Simulation summary

Q: What does PBEsol+DMFT give for N3 Sc2 Ti1 in Cmmm?
A: The largest long-lived d-shell local moment in the paramagnetic state is 0.093 μB, the highest instantaneous on-site magnetic moment of the d electrons is 1.383 μB and the effective mass enhancement is 1.139.